Simulation summary

orthorhombic Co<sub>2</sub>S<sub>3</sub> (Pbcn); r²SCAN; nearest-neighbour Co–S distance 2.19 angstrom